DFT results

When Cs₂NaNi₃RhTe₆ (space group R3̄m) (temperature: 300, bands: hse06, carriers: holes, doping: 19) is calculated with perturbation theory (r²SCAN), the electronic permittivity, as AMSET was given it is 13.0.
When Hg₂InLiTe₄ (space group I4̄) (temperature: 600, bands: hse06, carriers: holes, doping: 19) is calculated with perturbation theory (r²SCAN), the electronic permittivity, as AMSET was given it is 9.1.
When Lu3Au3Bi2Sb2 (space group I213) (temperature: 600, bands: hse06, carriers: holes, doping: 19) is calculated with perturbation theory (r²SCAN), the electronic permittivity, as AMSET was given it is 27.9.
We ran perturbation theory (r²SCAN) on PdBr2 (space group P21/c) and found that its electronic permittivity, as AMSET was given it is 8.1.